[LDA] Tl4MnSnF12 (space group R-3m), at 2 GPa: largest atomic spin magnetic moment = 2.812 Bohr magnetons
[AM05] orthorhombic MgPb₂Te₄Zn (space group Pmm2): volume = 38.5 A^3/atom
[PBEsol] monoclinic CdCs₄MgSn₂ (space group C2/m), C2/m site ordering, fraction of unlike pairs = 100%: calculated band gap = 0.24 eV
[HSE06] orthorhombic Cd₄S₃Se (space group Cmmm): calculated smallest valence-to-conduction band gap at the same k-point = 0.822 eV
[r2SCAN] cubic BaNiO₆SbSr (space group F4̄3m), (001) biaxial strain, ε = -1%: ρ = 6.757 g/cc, mean nearest-neighbour distance = 2.122 Å, shortest bond length from Sr to its first coordination sphere = 2.776 Å, d_max from Sr to its first coordination shell = 2.802 Å, out-of-plane strain normal to (001) = 0.854 %
[rMS-RPBEl] rhombohedral NiPd₂Sn₄ (space group R3̄m) (remark: doubtful: it includes the strain energy of another functional's geometry): formation energy from the elements = -0.41 eV per atom
[HISS] triclinic C₆H₆N₄O₂ (space group P1̄), (001) biaxial strain, ε = -3%: calculated band gap = 4.55 eV
[PET-OMat-S (machine-learned potential)] trigonal Au₃Cu₃In₅Pd (space group P3m1) (remark: without LO-TO splitting): highest-frequency Γ mode without LO–TO splitting = 205 cm-1